DFT results

According to rev-vdW-DF2, chlorine occupying one sulfur site in a single layer of 2H-MoS2 in vacuum with both in-plane lattice constants expanded by 2% (remark: a carrier spreads over the cell; a lower bound, as the guest's own compounds aren't counted; not checked against measurements) has a formation energy at q = 0 under molybdenum-rich conditions with Cl2 gas as the chlorine source of -0.32 eV and a formation energy at q = 0 under sulfur-rich conditions with Cl2 gas as the chlorine source of 1.00 eV. According to r2SCAN+rVV10, C_Se in freestanding 1L WSe2 (2H phase, biaxial strain ε = −2%) (remark: not checked against measurements) has a formation energy when neutral (from graphite and solid Se) of 3.01 eV.